* C28H10F8Se4 in #14: HSE06+D3 mean bond length between the Se site and its 2 nearest neighbours 1.867 Å